crystal	system	functional	remark	result
Cl_i defect in amorphous In-Ga-Zn oxide, cation ratio In:Ga:Zn = 10:1:1	averaged across sites	r2SCAN + transition-state theory	a learned potential made the glass; not checked against measurements; a lower hop is often missed; one hop doesn't show how mobile it is	log10(rate/s⁻¹) of the lowest-barrier Cl hop to a new site, q = -1, T = 100 °C -12.3; log10(rate/s⁻¹) of the lowest-barrier Cl hop to a new site, q = -1, T = 250 °C -4.9; log10(rate/s⁻¹) of the lowest-barrier Cl hop to a new site, q = -1, T = 400 °C -0.8
O-site Cl dopant in amorphous InGaZnO (In/Ga/Zn = 2/1/1)	averaged across sites	r2SCAN + transition-state theory	a learned potential made the glass; not checked against measurements; a lower hop is often missed; one hop doesn't show how mobile it is	log10(rate/s⁻¹) of the lowest-barrier Cl hop to a new site, q = +1, T = 100 °C -11.1; log10(rate/s⁻¹) of the lowest-barrier Cl hop to a new site, q = +1, T = 250 °C -4.2; log10(rate/s⁻¹) of the lowest-barrier Cl hop to a new site, q = +1, T = 400 °C -0.4
an interstitial H2 molecule in amorphous Ga-Zn oxide (Ga:Zn = 5:1)	mean over sites beside voids	HISS + transition-state theory with r2SCAN prefactors	a learned potential made the glass; not checked against measurements	log10(Γ/s⁻¹) of the minimum-barrier H2 → H(metal) + hydroxyl transition, q = 0, T = 100 °C -0.9
fluorine interstitial (F_i) in low-density amorphous InGaZnO4, density 5.53 g/cc	averaged across sites	HSE06 + transition-state theory with r2SCAN prefactors	a learned potential made the glass; not checked against measurements; a lower hop is often missed; one hop doesn't show how mobile it is	log10(rate/s⁻¹) of the lowest-barrier F hop to a new site, q = -1, T = 100 °C -2.0; log10(rate/s⁻¹) of the lowest-barrier F hop to a new site, q = -1, T = 250 °C 2.2; log10(rate/s⁻¹) of the lowest-barrier F hop to a new site, q = -1, T = 400 °C 4.6
O_i defect in amorphous In-Ga-Zn oxide, cation ratio In:Ga:Zn = 3:2:1	averaged across sites	r2SCAN + transition-state theory	a learned potential made the glass; not checked against measurements; it may sooner change its charge at some sites; a lower hop is often missed	log₁₀(k/s⁻¹) for the lowest-barrier hop of the excess oxide ion, q = -2, 100 °C 2.3; log₁₀(k/s⁻¹) for the lowest-barrier hop of the excess oxide ion, q = -2, 250 °C 5.3; log₁₀(k/s⁻¹) for the lowest-barrier hop of the excess oxide ion, q = -2, 400 °C 6.9